Simulation summary

Q: What does r²SCAN give for the (111) facet of Co<sub>3</sub>Si (cobalt silicide) (Pm-3m) (film thickness 11.9 Å)?
A: The average distance from each atom to its closest neighbor is 2.437 Å, the z<sub>max</sub> − z<sub>min</sub> of the slab's atomic positions is 10.05 Å and the minimum atomic pair distance r<sub>min</sub> is 2.416 Å.

Task: estimate the HSE06 result for the (110) facet of Ti<sub>5</sub>Se<sub>4</sub> (titanium selenide) (I4/m) (film thickness 13.6 Å).
Answer: work function Φ 3.59 eV

Q: What does r²SCAN give for a neutral vacant Ag site (site 2 of 2) in Sc<sub>3</sub>PdAg<sub>3</sub>O<sub>8</sub> (scandium palladium silver oxide) (C2/m) (periodic cell with 30 atoms)?
A: The calculated width of the largest electronic gap close to E<sub>F</sub> is 1.371 eV and the calculated occupied-unoccupied gap is 0.000 eV.

Q: What does HSE06+D3 give for an ultrathin sheet of Sb<sub>2</sub>SSe<sub>2</sub> (R3m) (layer count 3)?
A: The average distance from each atom to its closest neighbor is 2.763 Å, the thickness excluding van der Waals radii is 26.07 Å and the mean interlayer distance is 9.681 Å.

Task: estimate the HSE12s result for Fe5Co (P2/m) (remark: doubtful: the cell isn't fully relaxed).
Answer: near-Fermi-level density of states (DOS, window half-width ≈ 0.4 eV) 0.409 states/eV per atom, spin polarisation of the electronic states near the Fermi level -42.99 % and highest spin magnetic moment among all atomic sites 3.508 μ_B

Q: What does r²SCAN give for LaY2Ga2 (Fmmm)?
A: The a-axis lattice constant is 6.556 Å, the unit-cell parameter b is 6.558 Å, the unit-cell parameter c is 12.80 Å, the density is 5.504 g/cm3, the average distance from each atom to its closest neighbor is 2.902 Å and the mean nearest-neighbour (NN) distance of yttrium for a coordination number of 8 is 3.160 Å.

Q: What does rMGGAC give for Bi substituting for Mo in MoO<sub>3</sub>-II (x_Bi = 25%) (remark: doubtful: differences from other cells or methods may come from unequal k-meshes, smearings or other settings)?
A: The highest spin magnetic moment among all atomic sites is 0.793 μ_B.

Task: estimate the PBEsol result for CsFeF<sub>4</sub> (cesium iron fluoride) (P4/nmm) (remark: not the ground state).
Answer: highest spin magnetic moment among all atomic sites 4.175 μ_B

Q: What does HSEsol give for Ru<sub>4</sub>Co<sub>3</sub>Au<sub>2</sub> intermetallic (Fmm2) (remark: not the ground state; doubtful: it relaxed to a cell whose proportions differ from the given one's by over 8%)?
A: The calculated E<sub>gap</sub> is 0.00 eV.

Task: estimate the HSE06+D3 result for W<sub>2</sub>S<sub>3</sub>Te (P2/m).
Answer: average volume per atom 19.7 Å^3/atom

Task: estimate the SCAN result for Ti<sub>4</sub>C<sub>2</sub>SnPb (P2/m).
Answer: near-Fermi-level density of states (DOS, window half-width ≈ 0.4 eV) 0.593 states/eV per atom

Q: What does PET-OMAD-S (machine-learned potential) give for Sc<sub>2</sub>InN (scandium indium nitride) (Cmcm)?
A: The G<sub>VRH</sub> is 66.23 GPa, the VRH Young's modulus is 162.9 GPa, the ν<sub>H</sub> is 0.230, the longitudinal sound speed in the polycrystalline material is 5.837 km s⁻¹, the transverse elastic wave velocity in the polycrystal is 3.457 km s⁻¹ and the elastic-constant Debye temperature T<sub>D</sub> is 448.8 K.

Task: estimate the r²SCAN+SOC result for the (110) facet of Ta<sub>2</sub>MoN<sub>3</sub> (tantalum molybdenum nitride) (Pmc2<sub>1</sub>) (film thickness 8.2 Å).
Answer: work function Φ 3.82 eV

Q: What does PBEsol give for a neutral vacant Ca site (4-fold site) in Ca<sub>5</sub>NbN<sub>4</sub>F<sub>2</sub> (Amm2) (periodic cell with 36 atoms)?
A: The near-Fermi-level density of states (DOS, window half-width ≈ 0.4 eV) is 0.095 states/eV per atom.

Q: What does PBEsol give for La<sub>3</sub>Ir<sub>2</sub>PtSn<sub>3</sub> intermetallic (P-62m) (remark: without LO-TO splitting)?
A: The highest Γ-point phonon frequency is 178 cm^-1.

Q: What does r²SCAN-L give for CaYAgIn (F-43m)?
A: The near-Fermi-level density of states (DOS, window half-width ≈ 0.4 eV) is 0.524 states/eV per atom.

Task: estimate the PET-OMat-S (machine-learned potential) result for Mo<sub>6</sub>CoIr intermetallic (Pm-3).
Answer: average volume per atom 15.0 Å^3/atom

Task: estimate the PET-OMat-S+D3(BJ) (machine-learned potential) result for an ultrathin sheet of Hf<sub>2</sub>SnS<sub>6</sub> (hafnium tin sulfide) (P-31m) (layer count 3).
Answer: cleavage energy 0.38 J m-2

Q: What does MACE-MPA-0 (machine-learned potential) give for Sr<sub>3</sub>CaGe<sub>2</sub>O<sub>8</sub> (Amm2)?
A: The B<sub>0</sub> is 122 GPa.

Q: What does r²SCAN give for Zn substituting for Co (next to 4 Co and 8 Ni) in Co<sub>3</sub>Ni<sub>4</sub> intermetallic (I4/mmm) (x_Zn = 16.7%)?
A: The near-Fermi-level density of states (DOS, window half-width ≈ 0.4 eV) is 0.944 states/eV per atom, the spin polarisation of the electronic states near the Fermi level is -69.18 %, the net μ<sub>spin</sub> per cell is 14.27 μ_B and the highest spin magnetic moment among all atomic sites is 1.963 μ_B.

Task: estimate the HISS result for Y<sub>6</sub>ScInN<sub>8</sub> (yttrium scandium indium nitride) (P2/m).
Answer: calculated width of the largest electronic gap close to E<sub>F</sub> 1.999 eV and calculated occupied-unoccupied gap 1.999 eV

Q: What does PET-MAD-S 1.6 (machine-learned potential) give for Se substituting for Bi in Hf2Ni2GaBi (Fdd2) (1 in 4)?
A: The substitution energy is -0.47 eV.

Q: What does HSE12 give for Sb substituting for Te (site 4 of 4) in MgCd<sub>2</sub>SeTe<sub>2</sub> (P3m1) (1 out of 12) (remark: doubtful: the run may have ended in a false, metastable or unconverged electronic or spin state)?
A: The calculated width of the largest electronic gap close to E<sub>F</sub> is 1.159 eV, the net μ<sub>spin</sub> per cell is 0.000 μ_B and the highest spin magnetic moment among all atomic sites is 0.000 μ_B.

Q: What does r²SCAN give for neutral antisite Ir on the Au sublattice in V<sub>6</sub>IrAu intermetallic (Pm-3) (periodic cell with 32 atoms)?
A: The near-Fermi-level density of states (DOS, window half-width ≈ 0.4 eV) is 0.947 states/eV per atom.